Calculated properties

Task: estimate the HSE result for C on Mo's site in 2H-MoTe2 [P63/mmc] (remark: this charge state isn't settled).
Answer: d_min(C–Mo), q = +2 1.96 Å, off-center distance of the C dopant, charge state +2 2.77 Å, d_min(C–Mo), q = +1 1.96 Å, off-center distance of the C dopant, charge state +1 2.74 Å, d_min(C–Mo), q = 0 1.95 Å and off-center distance of the C dopant, charge state 0 2.72 Å